| crystal | space group | case | functional | result |
|---|---|---|---|---|
| VS2N3Br2 | P-1 | - | r2SCAN+D3(BJ)-ATM | calculated widest gap near the Fermi level 0.819 eV; calculated gap between filled and empty levels 0.819 eV |
| γ-trititanium pentoxide | - | - | DFT-r2SCAN | density of states within about 0.4 eV of the Fermi level 0.670 states/eV per atom |
| NaAgZnSnS4 | I-4, tetragonal | - | DFT-PBEsol | volume 23.2 Å³ per atom |
| CaPb2Te3 | Immm | (010) surface, 16.0 Å film | vdW-DF3-opt1 | electron affinity 3.64 eV |